Simulation summary

Within rev-vdW-DF2, the band of the O-H stretch of weakly hydrogen-bonded OH bonded to Si (the higher in wavenumber of 2 such; 3 modes per cell) at the reacting site before the step O-HfCl3* + Me2NNH2 → O-HfCl2(NHNMe2)* + HCl (earlier: HfCl4 binds at O-H and loses Cl as HCl) on α-cristobalite SiO2(101) surface with 4.9 single silanol groups per nm² (cell area 1.6 nm²) (remark: such values missed their lab check in r2SCAN+rVV10) is found to have a harmonic wavenumber (intensity-weighted mean) of 3636 cm-1.